DFT results

- BaNa4O3 (space group P3m1, no. 156): GGA-PBEsol cell volume per atom 15.7 Å³ per atom
- Ba2Li2P (space group P6_3/mmc, no. 194): r²SCAN cell volume per atom 37.5 Å³ per atom